First-principles data

* MnSn₂Te₄ (#12): PBEsol+DMFT max. long-lived d moment (PM state) 3.692 μ_B, instantaneous d-shell moment (maximum over sites) 3.820 μ_B
* Al₂V₃HfC₂ (#156), Ti replacing vanadium (site 3 of 3), substitution level 1/12: r2SCAN density of states N(E) averaged over approximately EF ± 0.4 eV 0.502 states/eV per atom
* Ta₅Zr₃C₈ (#8): rMS-RPBEl density of states N(E) averaged over approximately EF ± 0.4 eV 0.271 states/eV per atom
* Sc3In2Al3N8 (P3m1), neutral In vacancy (site 2 of 2), 48-atom cell, from the pure elements: r2SCAN+rVV10 defect formation energy 6.5 eV
* BZrN₂Cl (#119): GLLB-SC hole conductivity effective mass (directional harmonic mean) 1.392 m_e
* LaPd4In2 (I4/mmm), (101) surface, 4.4 Å film: optB88-vdW work function Φ 4.5 eV
* rock-salt InAs, neutral missing In atom, As-rich limit, 32-atom supercell: PBEsol (remark: doubtful) defect formation energy 1.5 eV
* Ti₄CSb₂, (001) surface slab, ~14 Å thick, indexed on the ordered crystal's axes: HSE06 density of states N(E) averaged over approximately EF ± 0.2 eV 0.532 states/eV per atom
* Au₂RhNb₂ (001) (#71), 14.3 Å slab: HISS+SOC work function Φ 5.0 eV
* ZnCdMgSe₂S (#5): PBEsol theoretical Eg 1.5 eV
* Y8IrZn2 (C2/m), (110) surface, 14.5 Å film: HSE06 work function Φ 3.1 eV
* RuMnV₆ (#38), neutral vanadium antisite on the Mn site, 32-atom supercell: HSE06 density of states N(E) averaged over approximately EF ± 0.4 eV 0.730 states/eV per atom